At the AM05 level, Ge substituting for Al (next to 12 Al) in CuAl4 in I4/mmm (1 in 20) shows a density of states N(E) averaged over approximately E_F ± 0.4 eV of 0.330 states/eV per atom.